When Ba$_{2}$CaS$_{3}$ (P$\bar{3}$m1, #164) is calculated with r2SCAN (remark: without LO-TO splitting), the highest phonon wavenumber at q = 0 (without LO–TO splitting) is 274 cm^-1.